Q: What does DFT (r2SCAN) give for the (001) surface of TiGeSi (P2/c) (4.3 Å film)?
A: The work function Φ is 3.87 eV.

Q: What does DFT (LDA) give for the (11-20) surface of LiIr (P-6m2) (4.0 Å film)?
A: The surface energy γ is 2.74 J/m^2.

Q: What does DFT (PBEsol) give for the (110) facet of FeRu (P4/mmm) (9.1-Å-thick slab) (remark: doubtful)?
A: The electronic density of states near the Fermi level (within about 0.2 eV) is 1.730 states/eV per atom.

Task: estimate the PET-OMat-S (machine-learned potential) result for CaCu5-type LaNi5.
Answer: formation enthalpy -0.28 eV atom⁻¹
In the lab, it shows a formation enthalpy of -159.1 kJ/mol, or -0.2748 eV/atom (298 K, HCl solution calorimetry).

Q: What does DFT (r2SCAN) give for LaMn2Ge (R-3m)?
A: The calculated E_gap is 0.00 eV.

Task: estimate the MACE-MPA-0 (machine-learned potential) result for a free-standing 2D crystal of ordered In0.25Ga0.75Se.
Answer: formation enthalpy -0.58 eV atom⁻¹

Q: What does DFT (PBE) give for Al3In3P5As (P1)?
A: The effective mass of electrons is 0.15 mₑ.

Q: What does MACE-MPA-0+D3(BJ) (machine-learned potential) give for GaAl2P3 (Imm2)?
A: The incompressibility is 96 GPa.